{"compound": "lone Na ad-atom on Rh(110)", "method": "RPBE", "remark": "the same calculation in r2SCAN+rVV10 missed its lab check on barriers", "lowest hopping diffusion barrier [eV]": 0.099, "activation energy for surface diffusion by hopping, second-lowest-barrier direction [eV]": 0.423}
{"compound": "N/GaAs(110) (single adatom, bare surface)", "method": "HSE06//r²SCAN+rVV10", "remark": "the same calculation in r2SCAN+rVV10 missed its lab check on barriers; the adatom is metastable, as it's lower once it enters or rearranges the surface; it may sink or react before it hops", "lowest hopping diffusion barrier [eV]": 1.369, "activation energy for surface diffusion by hopping, second-lowest-barrier direction [eV]": 2.230}
{"compound": "a single Pt adatom on Co(0001) under 1.5% of biaxial tension", "method": "RPBE", "remark": "not checked against measurements", "lowest hopping diffusion barrier [eV]": 0.159}
{"compound": "lone Ag ad-atom on Zn(0001)", "method": "DFT-PBEsol", "remark": "the same calculation in r2SCAN+rVV10 missed its lab check on barriers", "lowest hopping diffusion barrier [eV]": 0.055}
{"compound": "a single Ni adatom on Pd(111)", "method": "r²SCAN+rVV10", "remark": "this method missed its lab check on barriers; the slab's magnetism may be an artefact", "lowest hopping diffusion barrier [eV]": 0.173}
{"compound": "lone Ni ad-atom on Mo(100)", "method": "r²SCAN+rVV10", "remark": "this method missed its lab check on barriers; the slab's magnetism may be an artefact", "lowest hopping diffusion barrier [eV]": 1.137}
{"compound": "a single Al adatom on bare α-Al2O3(0001)", "method": "r²SCAN+rVV10", "remark": "this method missed its lab check on barriers", "lowest hopping diffusion barrier [eV]": 0.877}
{"compound": "lone Fe ad-atom on Ir(100)", "method": "DFT-PBEsol", "remark": "the same calculation in r2SCAN+rVV10 missed its lab check on barriers", "lowest hopping diffusion barrier [eV]": 1.045, "exchange-mechanism migration barrier of the adatom at the surface [eV]": 1.500}